Computed values

Crystal, Symmetry, System, Theory, Result
HfSnO4, Pmma, -, DFT (r2SCAN), lattice constant a 3.997 Å; lattice constant b 6.457 Å; lattice constant c 9.448 Å
IrRhAl4, "I4/mmm, tetragonal", -, DFT (PBE), lattice constant a 6.057 Å; lattice constant c 5.627 Å
HfTaSe4, "P-3m1, trigonal", -, rev-vdW-DF2, lattice constant a 3.606 Å; lattice constant c 12.37 Å
TiTaSi4, "F222, orthorhombic", "Nb_Ta defect, 25% Nb", DFT (PBE), lattice constant a 4.815 Å; lattice constant b 8.337 Å; lattice constant c 8.628 Å; mean distance from the doped site to its 10 nearest neighbours 2.704 Å; change in volume per atom 0.075 %